## α-Al2O3 (R-3c), substitutional Tc impurity at the Al site, charge +1, spin 3/2, about C3 symmetry, nucleus: Tc with 6 O at 1.96 to 2.00 Å, part of the defect and with the most spin
r2SCAN on HSE06 geometries results
remark: not checked against measurements
⁹⁹Tc quadrupole coupling χ = eQV_zz/h: -2.72 MHz